Calculated properties

Ga₁₆BiAs₁₁P₄ [#121] | HSE06 with spin-orbit coupling | CB-edge spin splitting Δc from HSE06: 0.000 meV | HSE06 k-linear spin-splitting coefficient at the CBM: 0.00 eV Å | Rashba character of the spin texture around the conduction band minimum in HSE06: 0.00 % | valley splitting at the valence band maximum (HSE06): 0.000 meV | offset of the smallest direct gap above the band gap from the HSE06 hybrid functional with spin-orbit interaction: 0.00 eV